Simulation summary

[PBEsol on HSE06 geometries] rutile GeO2 in P42/mnm, F on O's site next to a vacancy of Ge, charge -2, spin 1/2, about Cs symmetry, nucleus: Ge with 6 O at 1.74 to 1.97 Å, 1.91 Å from the atom with the most spin: C_Q(⁷³Ge) = 28.6 MHz, Voronoi spin population of the atom = -0.007 electrons